Computed values

Q: What does PBE0-D3(BJ) on r2SCAN+rVV10 geometries give for one Ar atom in a-Si2N2O (remark: not checked against measurements; a learned potential made the glass; in some cells counted from a lower form of the glass)?
A: The solution energy at the lowest site (from the free gas, negative if bound, median over 5 cells) is 0.28 eV.

Task: estimate the PBE0-D3(BJ) on r2SCAN+rVV10 geometries result for one N2 molecule in a-SiO2 (remark: not checked against measurements; a learned potential made the glass).
Answer: solution energy at the lowest site (from the free gas, negative if bound, median over 5 cells) -0.27 eV

Q: What does r2SCAN on r2SCAN+rVV10 geometries give for one CO2 molecule in a-SiC:H with 42 at.% H (modeled as Si40C44H60) (remark: not checked against measurements; the glass is a bond-switching model; for the intact gas, which may also react with the glass)?
A: The solution energy at the lowest site (from the free gas, negative if bound, median over 5 cells) is 0.13 eV.

Q: What does rev-vdW-DF2 on r2SCAN+rVV10 geometries give for one N2 molecule in phosphosilicate glass with one P to eight Si (modelled as Si32P4O74) (remark: not checked against measurements; the glass is a bond-switching model)?
A: The solution energy at the lowest site (from the free gas, negative if bound, median over 5 cells) is -0.24 eV.

Q: What does PBE0-D3(BJ) on r2SCAN+rVV10 geometries give for one Cl2 molecule in amorphous SiOCN with 11% H (modelled as Si40O40N18C10H14) (remark: not checked against measurements; the glass is a bond-switching model; for the intact gas, which may also react with the glass)?
A: The solution energy at the lowest site (from the free gas, negative if bound, median over 5 cells) is -0.58 eV.

Q: What does PBE0-D3(BJ) on r2SCAN+rVV10 geometries give for one H2O molecule in organosilica glass (SiCOH) with Si:CH3 = 3:2 (model composition Si27C18O45H54) (remark: not checked against measurements; the glass is a bond-switching model)?
A: The solution energy at the lowest site (from the free gas, negative if bound, median over 5 cells) is -0.44 eV.

Q: What does r2SCAN+rVV10 give for one HF molecule in Si28B6P4O75 model of BPSG with three B and two P for every 14 Si (remark: not checked against measurements; the glass is a bond-switching model; for the intact gas, which may also react with the glass)?
A: The solution energy at the lowest site (from the free gas, negative if bound, median over 5 cells) is -0.71 eV and the solution energy at the lowest site with zero-point energy (from the free gas, negative if bound, median over 5 cells) is -0.64 eV.

Task: estimate the r2SCAN+rVV10 result for one HF molecule in amorphous Si28B24N54C8H10 cell representing SiBCN with 8 at.% H (remark: not checked against measurements; the glass is a bond-switching model; for the intact gas, which may also react with the glass).
Answer: solution energy at the lowest site (from the free gas, negative if bound, median over 5 cells) -0.78 eV and solution energy at the lowest site with zero-point energy (from the free gas, negative if bound, median over 5 cells) -0.72 eV

Q: What does PBE0-D3(BJ) on r2SCAN+rVV10 geometries give for one N2 molecule in amorphous SiO2 (OH/Si = 1/6, modeled as Si36O75H6) (remark: not checked against measurements; the glass is a bond-switching model)?
A: The solution energy at the lowest site (from the free gas, negative if bound, median over 5 cells) is -0.29 eV.

Task: estimate the PBE0-D3(BJ) on r2SCAN+rVV10 geometries result for one H2 molecule in organosilicate glass (SiCOH) with one methyl group to each Si (modelled as Si22C22O33H66) (remark: not checked against measurements; the glass is a bond-switching model).
Answer: solution energy at the lowest site (from the free gas, negative if bound, median over 5 cells) -0.12 eV

Q: What does rev-vdW-DF2 on r2SCAN+rVV10 geometries give for one H2O molecule in amorphous Al2SiO5 (remark: not checked against measurements; a learned potential made the glass; for the intact gas, which may also react with the glass)?
A: The solution energy at the lowest site (from the free gas, negative if bound, median over 5 cells) is -1.10 eV.

Task: estimate the r2SCAN+rVV10 result for one N2 molecule in amorphous Si36F8O68 representing fluorosilicate glass (SiOF) with 7 at.% F (remark: not checked against measurements; the glass is a bond-switching model).
Answer: solution energy at the lowest site (from the free gas, negative if bound, median over 5 cells) -0.28 eV and solution energy at the lowest site with zero-point energy (from the free gas, negative if bound, median over 5 cells) -0.25 eV

Q: What does r2SCAN+rVV10 give for one Ar atom in amorphous hydrogenated silicon carbonitride (a-SiCN:H) containing 39 at.% hydrogen (Si36N22C28H54 model) (remark: not checked against measurements; the glass is a bond-switching model)?
A: The solution energy at the lowest site (from the free gas, negative if bound, median over 5 cells) is -0.24 eV and the solution energy at the lowest site with zero-point energy (from the free gas, negative if bound, median over 5 cells) is -0.23 eV.

Task: estimate the rev-vdW-DF2 on r2SCAN+rVV10 geometries result for one Ar atom in amorphous Al2O3 (remark: not checked against measurements; a learned potential made the glass; in some cells counted from a lower form of the glass).
Answer: solution energy at the lowest site (from the free gas, negative if bound, median over 5 cells) 1.19 eV

Q: What does PBE0-D3(BJ) on r2SCAN+rVV10 geometries give for one H2O molecule in Si-rich hydrogenated amorphous silicon nitride (a-SiN:H, 13 at.% H, Si52N56H16 supercell) (remark: not checked against measurements; the glass is a bond-switching model; for the intact gas, which may also react with the glass)?
A: The solution energy at the lowest site (from the free gas, negative if bound, median over 5 cells) is -0.56 eV.

Task: estimate the rev-vdW-DF2 on r2SCAN+rVV10 geometries result for one N2 molecule in a-HfO2 (remark: not checked against measurements; a learned potential made the glass; for the intact gas, which may also react with the glass).
Answer: solution energy at the lowest site (from the free gas, negative if bound, median over 5 cells) 1.47 eV

Task: estimate the rev-vdW-DF2 on r2SCAN+rVV10 geometries result for one Ne atom in a-ZrO2 (remark: not checked against measurements; a learned potential made the glass).
Answer: solution energy at the lowest site (from the free gas, negative if bound, median over 5 cells) 0.44 eV

Q: What does r2SCAN on r2SCAN+rVV10 geometries give for one NH3 molecule in a-Si4O5N2 (remark: not checked against measurements; a learned potential made the glass)?
A: The solution energy at the lowest site (from the free gas, negative if bound, median over 5 cells) is -0.80 eV.

Q: What does r2SCAN on r2SCAN+rVV10 geometries give for one H2O molecule in a-Ga2O3 (remark: not checked against measurements; a learned potential made the glass; for the intact gas, which may also react with the glass; in some cells a lower site may be missing)?
A: The solution energy at the lowest site (from the free gas, negative if bound, median over 5 cells) is -0.59 eV.

Q: What does rev-vdW-DF2 on r2SCAN+rVV10 geometries give for one Ne atom in amorphous sp² network of BN (remark: not checked against measurements; the glass is a bond-switching model; in some cells counted from a lower form of the glass)?
A: The solution energy at the lowest site (from the free gas, negative if bound, median over 5 cells) is -0.13 eV.

Task: estimate the rev-vdW-DF2 on r2SCAN+rVV10 geometries result for one Ne atom in a-TiO2 (remark: not checked against measurements; a learned potential made the glass).
Answer: solution energy at the lowest site (from the free gas, negative if bound, median over 5 cells) 0.34 eV

Q: What does r2SCAN on r2SCAN+rVV10 geometries give for one H2 molecule in SiOₓ (amorphous, x = 1.75, cell formula Si40O70) (remark: not checked against measurements; the glass is a bond-switching model)?
A: The solution energy at the lowest site (from the free gas, negative if bound, median over 5 cells) is -0.05 eV.

Q: What does PBE0-D3(BJ) on r2SCAN+rVV10 geometries give for one H2O molecule in a-AlN (remark: not checked against measurements; a learned potential made the glass; for the intact gas, which may also react with the glass)?
A: The solution energy at the lowest site (from the free gas, negative if bound, median over 5 cells) is 0.63 eV.

Task: estimate the r2SCAN on r2SCAN+rVV10 geometries result for one Ar atom in amorphous hydrogenated silicon nitride (SiN:H) with 20 atomic percent hydrogen (simulation cell Si44N62H26) (remark: not checked against measurements; the glass is a bond-switching model).
Answer: solution energy at the lowest site (from the free gas, negative if bound, median over 5 cells) 0.48 eV

Q: What does r2SCAN on r2SCAN+rVV10 geometries give for one H2O molecule in a-Zr2Al2O7 (remark: not checked against measurements; a learned potential made the glass; for the intact gas, which may also react with the glass)?
A: The solution energy at the lowest site (from the free gas, negative if bound, median over 5 cells) is -0.41 eV.

Task: estimate the PBE0-D3(BJ) on r2SCAN+rVV10 geometries result for one He atom in a-InGaZnO4 (remark: not checked against measurements; a learned potential made the glass).
Answer: solution energy at the lowest site (from the free gas, negative if bound, median over 5 cells) 0.32 eV

Task: estimate the r2SCAN on r2SCAN+rVV10 geometries result for one NO molecule in amorphous hydrogenated silicon with 10 at.% hydrogen content (simulated as H12Si108) (remark: not checked against measurements; a learned potential made the glass; the search can miss sites where the gas takes an electron or reacts; for the intact gas, which may also react with the glass; in some cells the gas is partly an ion, which semilocal DFT favours).
Answer: solution energy at the lowest site (from the free gas, negative if bound, median over 5 cells) 0.03 eV

Task: estimate the rev-vdW-DF2 on r2SCAN+rVV10 geometries result for one Xe atom in organosilicate glass (SiCOH) with 25% of its bridges as Si-CH2-Si (Si32C16O48H32 model) (remark: not checked against measurements; the glass is a bond-switching model).
Answer: solution energy at the lowest site (from the free gas, negative if bound, median over 5 cells) -0.38 eV

Q: What does rev-vdW-DF2 on r2SCAN+rVV10 geometries give for one He atom in amorphous Si3N4 (remark: not checked against measurements; a learned potential made the glass)?
A: The solution energy at the lowest site (from the free gas, negative if bound, median over 5 cells) is 0.14 eV.

Task: estimate the PBE0-D3(BJ) on r2SCAN+rVV10 geometries result for one Kr atom in organosilicate glass (SiCOH) with one methyl group to three Si (modelled as Si30C10O55H30) (remark: not checked against measurements; the glass is a bond-switching model).
Answer: solution energy at the lowest site (from the free gas, negative if bound, median over 5 cells) -0.25 eV

Task: estimate the r2SCAN on r2SCAN+rVV10 geometries result for one H2O molecule in amorphous Y2O3 (remark: not checked against measurements; a learned potential made the glass; for the intact gas, which may also react with the glass).
Answer: solution energy at the lowest site (from the free gas, negative if bound, median over 5 cells) -0.86 eV